Calculated properties

Within PBEsol ΔSCF on r2SCAN+rVV10 geometries, a surface Ru atom (bonded to 2 H and 9 Ru, and to O of the adsorbate; level with the adsorbate-free surface's top heavy atom; one of 3 alike) beside reacted butanal (turned into C4H9O (with H from the slab, on Ru)) on Ru(0001) with 1 ML of H in fcc sites (adsorbed at a surface density of 0.99 × 10¹⁴ per cm²) (remark: its lab check passed, but had no case like this; other products may be lower) is found to have a core-level Ru 3d5/2 binding energy (from the Fermi level, calibrated to one measured line) of 279.98 eV and a core-level Ru 3d5/2 binding-energy shift (relative to the substrate's own line) of -0.02 eV.